Computed values

We ran DFT-r2SCAN on an O vacancy with added H near the HfO<sub>2</sub>/Si(001) interface (0.3 Å into the amorphous HfO2 from interface 1, the upper (001) face of Si against HfO2) (remark: one site in one model; the defect moves or rebonds away from this site; a nearby site is lower; the passivant doesn't stay bonded at the defect; includes a wider rearrangement of the stack; not checked against measurements) and found that its binding energy (positive if bound) relative to interstitial H 6.9 Å into the amorphous HfO2 (Fermi level at the VBM of Si) is 1.55 eV and its binding energy (positive if bound) relative to interstitial H 6.9 Å into the amorphous HfO2 (Fermi level at mid-gap of Si) is 0.80 eV.